Fe in Im-3m, in shear on (123) along [11-1], other stresses relaxed | GGA-PBEsol | stiffness of the softest long-wavelength acoustic wave (at 17.5% shear strain): 11.1 GPa
rutile GeO₂ in P4₂/mnm, tetragonal, Au-on-Ge substitution (Au(Ge)), charge -1, spin 1, about D2h symmetry, nucleus: O with 2 Ge at 1.82 to 1.84 Å and 1 Au at 2.08 Å, 2.08 Å from the atom with the most spin, mean of 4 alike | DD-PBE0 on HSE06 geometries | isotropic ¹⁷O hyperfine coupling a: -50.0 MHz | axial ¹⁷O hyperfine coupling b (A∥ = a + 2b): -13.4 MHz | quadrupole coupling eQVzz/h of ¹⁷O: 8.29 MHz | net spin on the atom (in its Voronoi cell): 0.150 electrons
adsorbate-free Ge(001)-(2×1), reaction PH2C(CH3)3(g) → PHC(CH3)3* + H* (dissociative adsorption) at neighbouring atoms of two dimers in one row (bare Ge and bare Ge), 2.56 nm² surface cell | RPBE//r2SCAN+rVV10 (remark: r2SCAN+rVV10 missed its lab check on barriers) | activation barrier (from the adsorbed state): 0.87 eV | transition-state energy (relative to the separated reactants): 0.48 eV | reverse barrier: 0.69 eV
alpha-Al₂O₃, Cr-on-Al substitution (Cr(Al)), charge state -1, 4 unpaired electrons, free-carrier scattering neglected, defect concentration 1 × 10²⁰ cm⁻³, directionally averaged | PBEsol (partly with r2SCAN force constants) + T-matrix and Boltzmann transport (remark: the same calculation in r2SCAN missed its lab check on dopants that give free carriers; the defect's scattering is probably a little low; leaves out scattering by the defect's spin or reorientation; sensitive to a small gap between the defect's levels) | lattice thermal conductivity at 300 K (with only the defect's force-constant change): 30.9 W/(m K)
In_Hf near the a-HfO₂/a-In₃GaZn₂O₈ interface, 0.7 Å from interface 2 in a-HfO₂, coordinated by 8 O | HSE (remark: one site in one model; this method missed its lab check) | isotropic O-17 hyperfine coupling of the atom with the most spin (charge state 0): -51.0 MHz
wurtzite Zn₀.₆₇Mg₀.₃₃O doped with Ga (4.17% of cation sites), charge-compensated by cation vacancies (2.08% of cation sites), zero external stress, random alloy modelled by one Zn₂₉Mg₁₆Ga₂O₄₈ SQS | GGA-PBEsol (remark: not checked against measurements) | lattice constant a: 3.247 Å | lattice constant c: 5.169 Å
In-Ga-Zn oxide (amorphous, 1:4:1 metal atomic ratio), Ga atom (with a share of the trapped electrons; neighbours O at 1.86, 1.87 and 2.00 Å; nearest metal Ga at 2.47 Å; 1.52 Å from the defect) at an O vacancy (charge 0; the missing O was bonded to 3 Ga; nearest metals Ga at 1.5 Å, Ga at 1.7 Å, Ga at 2.5 Å, Ga at 3.3 Å and Ga at 3.5 Å) | LAK ΔSCF on r2SCAN geometries (remark: not checked against measurements; a learned potential made the glass) | core-level Ga 2p binding-energy shift (relative to its element's mean in the defect-free film): -0.43 eV
reaction MoCp(CO)2(NO)* → MoCp(CO)2* + NO* on Mo(110) precovered with 11.4 O per nm², surface cell area 1.75 nm² | harmonic transition-state theory on r2SCAN+rVV10//rev-vdW-DF2 (remark: the same calculation in rev-vdW-DF2 missed its lab check on clean surfaces' barriers; the layer rearranges into a higher form than its reference, and a lower one may exist; the layer has a lower arrangement that the search missed; may be too fast, as any rise to the separated fragments isn't counted) | log10 of the forward rate constant in s⁻¹ (200 °C): 4.0 | log10 of the forward rate constant in s⁻¹ (300 °C): 5.7 | log10 of the forward rate constant in s⁻¹ (400 °C): 6.8